Calculated properties

1. tetragonal AlAu4Ca2Si3 [No. 115]: r2SCAN unscreened plasma energy of free electrons 5.64 eV, least unscreened plasma energy over polarisations 5.58 eV, lowest plasmon 14.68 eV, plasmonic quality −ε1/ε2 at 633 nm 0.23, sunlight absorbed by an opaque piece 39 %, daylight through a 10 nm film 37 %